Computed values

| crystal | space group | system | method | remark | result |
|---|---|---|---|---|---|
| calcium lanthanum silver telluride (CaLaAgTe<sub>3</sub>) | P2<sub>1</sub>/m, #11 | - | SevenNet-l3i5+D3(BJ) (machine-learned potential) | - | volume 29.9 Å3/atom |
| Mo6IrPt | Pm-3 | Au substituting for Ir, 1 in 4 | PBEsol | - | near-Fermi-level density of states (DOS, window half-width ≈ 0.4 eV) 1.005 states/eV per atom |
| molybdenum trioxide-II | - | point defect Bi<sub>Mo</sub>, 12.5% Bi | DSH | doubtful: differences from other cells or methods may come from unequal k-meshes, smearings or other settings | largest local spin magnetic moment μ<sub>spin</sub> 0.967 μB |
| cesium potassium titanium fluoride (Cs<sub>2</sub>KTiF<sub>6</sub>) | Fm-3m, #225 | neutral point defect V<sub>Cs</sub>, 30-atom cell | PBEsol | - | near-Fermi-level density of states (DOS, window half-width ≈ 0.4 eV) 0.446 states/eV per atom; spin polarization near the Fermi level 79.28 %; net spin magnetic moment per cell 2 μB; largest local spin magnetic moment μ<sub>spin</sub> 0.576 μB |
| V2Ru3Fe3 | R3m | Ti substituting for V (14-fold site), 1 in 8 | r2SCAN | doubtful | near-Fermi-level density of states (DOS, window half-width ≈ 0.4 eV) 0.522 states/eV per atom; spin polarization near the Fermi level 0.20 %; net spin magnetic moment per cell 38.51 μB; largest local spin magnetic moment μ<sub>spin</sub> 3.200 μB |
| intermetallic CoPtNi<sub>3</sub>Al<sub>5</sub> | P4mm, #99 | - | PBEsol+DMFT | - | largest persistent d-electron local moment in the paramagnet 0.200 μB; largest instantaneous d-shell magnetic moment 1.325 μB |
| In6AlP6Sb | R3m | neutral P vacancy (site 3 of 6), 42-atom cell | HSE06 | doubtful | net spin magnetic moment per cell 0.500 μB; largest local spin magnetic moment μ<sub>spin</sub> 0.076 μB |
| Pb<sub>2</sub>Sn<sub>4</sub>S<sub>3</sub>Se<sub>3</sub> | P2/m, #10 | point defect In<sub>Sn</sub> (site 1 of 2), 1 in 8 | HSE06 | - | calculated max. energy gap near E<sub>F</sub> 0.701 eV; calculated energy gap between occupied and unoccupied states 0.000 eV |
| rubidium scandium mercury bromide (RbScHgBr<sub>6</sub>) | P312, #149 | (11-20) facet, 14.1 Å film | r2SCAN+D3(BJ) | - | EA 4.58 eV |
| intermetallic Ta<sub>2</sub>Nb<sub>2</sub>Mn | I4/mmm, #139 | - | r2SCAN | - | unit-cell parameter a 3.173 Å; unit cell dimension c 16.32 Å |
| gallium aluminum sulfide (GaAlS<sub>3</sub>) | R32, #155 | point defect Se<sub>S</sub> (site 1 of 2), 1 in 24 | HSE06 | - | energy of substitution 0.43 eV |
| In<sub>3</sub>GaSe<sub>3</sub>S | - | point defect Sn<sub>Ga</sub> in a sheet, 1 in 4 | r2SCAN+rVV10 | doubtful | workfunction 4.65 eV |